Calculated properties

[r2SCAN] cubic Pd7Cd in Fm-3m: mass per unit volume = 11.59 g/cm3, mean nearest-neighbour distance = 2.790 angstrom, length of lattice vector a = 7.891 angstrom, average distance from the Cd site to its 12 nearest neighbors = 2.790 angstrom
[PBEsol] Pt5Cu in P4/mmm: reflectance at 589 nm = 76.74 %, 589 nm refractive index = 1.970, imaginary refractive index (589 nm) = 5.006, 193 nm refractive index = 1.490, imaginary refractive index (193 nm) = 1.304